DFT results

We ran LDA on the (100) face of ZrTi₂In₅ (space group No. 139) (thickness t = 4.3 Å) and found that its workfunction is 4.21 eV.